Simulation summary

compound	space group	system	method	result	measured
ReTe2	Pa-3	-	LDA	energy difference ΔE with respect to the trigonal prismatic 2H phase -3.46 meV atom⁻¹	-
CrSi2-type TaGe2	-	(10-10)-plane biaxial strain: -3%	r2SCAN	cell length c 6.540 Å; calculated density 11.76 g/cm3; average nearest-neighbor distance ⟨dNN⟩ 2.592 Å; shortest Ta–X distance (X in the first shell) 2.605 Å; first-shell Ta bond distance (max.) 2.964 Å; lattice strain Δd/d0 of the (10-10) planes 1.750 %	unstrained TaGe2 (CrSi2 type, P6222): c = 6.737 Å, density 11.392 g/cm³ (X-ray density)